First-principles data

When C$_{12}$H$_{13}$O$_{9}$Rb in P$\bar{1}$ is calculated with r2SCAN+rVV10, the effective mass of holes in the [101] direction is 6.9 m₀ and the effective mass of holes in a direction inclined at 18° to [011] is 22 m₀.

When La2TiVS6 in P21/c is calculated with r2SCAN meta-GGA, the hole mass 11° off the ab-plane normal is 2.1 m₀ and the effective hole mass at right angles to that direction is 4.9 m₀.

When K2IrO4 in C2/m is calculated with r2SCAN meta-GGA, the hole effective mass along [010] is 6.6 m₀, the hole effective mass along c is 8.9 m₀ and the effective mass of holes normal to the (100) plane is 26 m₀.

When Rb$_{3}$NiO$_{2}$ in P4$_{1}$2$_{1}$2 is calculated with r2SCAN meta-GGA, the m$_{h}$ (∥ ab) is 25 m₀ and the hole effective mass along c is 23 m₀.

When Na$_{2}$USiO$_{6}$ in I4$_{1}$/acd is calculated with r2SCAN meta-GGA, the m$_{h}$ (∥ ab) is 6.8 m₀ and the hole effective mass along c is 8.4 m₀.

We ran r2SCAN+rVV10 on BaAlSbS$_{4}$ in P2$_{1}$/m and found that its effective mass of holes in a direction inclined at 2° to [101] is 1.1 m₀, its hole effective mass along [010] is 2.4 m₀ and its effective mass of holes in a direction inclined at 9° to [10$\bar{1}$] is 5.6 m₀.

We ran r2SCAN+U on Ba$_{3}$MnGe$_{2}$O$_{8}$ in P$\bar{3}$m1 and found that its m$_{h}$ (∥ ab) is 2.2 m₀.

When Rb$_{5}$GaBr$_{6}$ in C2/m is calculated with r2SCAN+rVV10, the hole mass 10° off the ab-plane normal is 4.8 m₀, the valence-band hole effective mass at an angle of 10° to a is 6.2 m₀ and the hole effective mass along [010] is 29 m₀.